Simulation summary

| Compound | Case | Method | Remark | Result |
|---|---|---|---|---|
| amorphous SiO2 with a surface OH density of 4.1 nm⁻² | band of the symmetric Si-O stretch of O bonded to C and Si (mixed with the skeletal bend at Si bonded to C and three O; Si-C stretch of CH2 bonded to C and Si; one mode per cell) at the reacting site after the step O-H* + Si(nPr)(OMe)3 → O-Si(nPr)(OMe)2* + MeOH, cell area 1.5 nm² | rev-vdW-DF2 | one small patch, and a learned potential made the glass; the product may have lower forms | average interatomic distance in the bonds that stretch 1.655 Å |
| tetragonal zirconium(IV) oxide | Ag on the Zr site (AgZr) | HSE06 | - | d_min(Ag–O), q = +1 1.97 Å; magnitude of the Ag displacement from its lattice site for defect charge +1 0.41 Å; d_min(Ag–O), q = 0 1.97 Å; magnitude of the Ag displacement from its lattice site for defect charge 0 0.40 Å; d_min(Ag–O), q = -1 1.98 Å; magnitude of the Ag displacement from its lattice site for defect charge -1 0.38 Å |
| wurtzite-type AlN with gadolinium substituted on 8.33% of the cation sites | (0001) film, -1% biaxial strain, one Al44Gd4N48 SQS | r²SCAN+rVV10 | - | effective coordination number (ECN) of Al 4.0; mean bond length of aluminum atoms 1.891 Å; effective coordination number (ECN) of Gd 4.0; mean bond length of gadolinium atoms 2.207 Å; effective coordination number (ECN) of N 3.8; mean bond length of nitrogen atoms 1.898 Å |
| bare Mo(110) | bis(ethylbenzene)molybdenum adsorbed on a full inhibitor layer of trimethoxy(propyl)silane (bound by Si(nPr)(OMe)3 → SiC5H13O2* + CH2O* + ½ H2; 2.0 per nm²), less one molecule per cell,, 1.54 nm² cell | optB88-vdW//r²SCAN+rVV10 | not checked against measurements | adsorption energy for molecular (undissociated) adsorption, negative if favourable -1.24 eV |
| reaction Co(iPr-dad)* → Co(CH3CH(CH3)NCHCHNC(CH3)CH3)* + H* on Al/Co-terminated CoAl(110) | iPr-dad: 1,4-diisopropyl-1,4-diazabutadiene | harmonic transition-state theory on r²SCAN+rVV10//rev-vdW-DF2 | the same calculation in rev-vdW-DF2 missed its lab check on barriers; the energy of spin polarization is rev-vdW-DF2's; the slab's lower magnetic state isn't used | log10(k_1/s⁻¹), forward step, T = 200 °C 12.7; log10(k_1/s⁻¹), forward step, T = 300 °C 12.8; log10(k_1/s⁻¹), forward step, T = 400 °C 12.8; log10 k_b (s⁻¹ per site, unit coverages) at 300 °C 7.8 |
| gas-phase dissociative ionization e⁻ + SnCl4(OMe2) → SnCl3(OMe2) + Cl⁺ + 2 e⁻ | - | B2GP-PLYP-D3(BJ)//ωB97X-D3(BJ) | not checked against measurements | thermodynamic threshold (T = 0 K) 16.29 eV |
| InGaZnO4 (amorphous, quench rate = 3 K/ps) | Ga atom (with a share of the trapped electrons; neighbours O at 1.86, 1.89 and 1.92 Å; nearest metal Zn at 2.69 Å; 1.62 Å from the defect) at an O vacancy (charge 0; the missing O was bonded to 1 Ga and 3 Zn; nearest metals Ga at 1.6 Å, Zn at 1.8 Å, Zn at 1.8 Å, Zn at 3.1 Å and Ga at 3.4 Å) | r²SCAN ΔSCF | not checked against measurements; a learned potential made the glass | ΔBE(Ga 2p) relative to the Ga mean in the defect-free film -0.50 eV |
| sapphire (aluminum(III) oxide) | Ge on the Al site (GeAl), q = -1 | PBEsol (partly with r²SCAN force constants) + T-matrix | not checked against measurements; the defect's scattering is probably a little low; a weak resonance can come from the cell's size | frequency of resonant phonon scattering 3.9 THz |